Calculated properties

PtNi₂Co₃ (C2, #5) by DFT-r2SCAN -> formation energy per atom -0.04 eV/atom
(112̄0) Pt₂SbP₇F₂₄ surface (R3m, #160) by r2SCAN+rVV10 -> specific surface energy 0.10 J m-2